compound  case  method  remark  result
Pd segregated at the Σ5 (210)[001] symmetric tilt grain boundary in bcc Mo  0.89 nm² per solute atom  RPBE  only its sign in r2SCAN was checked against measurements  Rice-Wang change in cleavage work per impurity atom (negative when embrittling), impurity left in place on cleavage -0.19 eV
grain-boundary O in fcc Cu (Σ9 asymmetric tilt, planes (111)/(-1-15), axis [1-10])  1.00 nm² per solute atom  DFT-r2SCAN  only its sign was checked against measurements  Rice-Wang change in work of separation per solute atom, solute at its most stable site on either fracture surface (negative if embrittling) -1.49 eV; change in work of separation per unit area (solute at its most stable site on either fracture surface) -0.24 J/m²
fcc Ir Σ9 (114)[1-10] symmetrical tilt grain boundary with P impurity  1.25 nm² per solute atom  RPBE  only its sign in r2SCAN was checked against measurements; the parted cell's thin grains changed as it relaxed  Rice-Wang change in cleavage work per impurity atom (negative when embrittling), impurity left in place on cleavage -0.87 eV
tin impurity at the CSL Σ7 (21-30)[0001] symmetric tilt boundary in close-packed hexagonal ruthenium  0.61 nm² per solute atom  RPBE  only its sign in r2SCAN was checked against measurements; the host has moments that may be an artifact  Rice-Wang change in cleavage work per impurity atom (negative when embrittling), impurity left in place on cleavage -0.69 eV
NiAl (CsCl prototype), Σ3 (111)[1-10] symmetric tilt grain boundary, Mo on Al site  0.57 nm² per solute atom  DFT-r2SCAN  not checked against measurements  Rice-Wang change in work of separation per solute atom, solute at its most stable site on either fracture surface (negative if embrittling) 0.02 eV; change in work of separation per unit area (solute at its most stable site on either fracture surface) 0.01 J/m²; surface segregation energy from a substitutional site in bulk NiAl, solute at its most stable site on either fracture surface (negative if bound) -0.79 eV
fcc Rh symmetric tilt Σ5 (310)/[001] GB with C solute  0.91 nm² per solute atom  RPBE  only its sign in r2SCAN was checked against measurements  Rice-Wang change in work of separation per solute atom, solute at its most stable site on either fracture surface (negative if embrittling) -0.52 eV